First-principles data

[r2SCAN] Au₇PS₆ [P2₁3]: m*_DOS,e = 5.75 m0, valence-band DOS effective mass = 8.36 m0, minimum energy separation to the next conduction band for states near the CBM = 0.00 eV, lightest principal electron mass = 4.10 m0, m*e along the heaviest axis = 4.10 m0, absolute CBM offset between spin channels = 0.00 eV
[r2SCAN] Mg14CdZnO16 [P4/mmm]: net magnetization = 0.0 μ_B/atom
[r2SCAN] CSn₃Zr₅ [P6₃/mcm], (101̄0)-oriented surface: E_surf = 1.4 J m-2
[DD-RSH-CAM, as a correction to r²SCAN] Na₂O₆SiTe [R3], (112̄0)-oriented surface: DD-RSH-CAM ionization potential = 9.93 eV, electron affinity χ calculated with DD-RSH-CAM = 2.35 eV